Computed values

According to DFT-r2SCAN, a nanosheet of HfSnSe₄ has a work function of 6.17 eV. According to DFT-PBEsol, a sheet of HfZrTaSe6 has a work function of 4.98 eV. According to WC, a sheet of Nb4SiS4 (remark: doubtful) has a work function of 5.41 eV. According to DFT (LDA), a nanosheet of CoCrS₂Br₂ (remark: doubtful) has a work function of 5.62 eV. According to PBE+SOC, a nanosheet of ZrSnSe₄ (at the lattice parameters of ZrTiSe₄) has a work function of 5.34 eV. At the DFT-PBEsol level, a nanosheet of TaWS₄ (uniaxially strained in-plane by +1.5%, normal to a shortest lattice vector) shows a work function of 5.89 eV. At the DFT-PBE level, a sheet of WSe2 (-1.2% biaxial strain in its plane) shows a work function of 4.90 eV. According to DFT-r2SCAN, a nanosheet of WReO₆ (biaxial in-plane strain ε = +2.4%) (remark: doubtful) has a work function of 5.73 eV.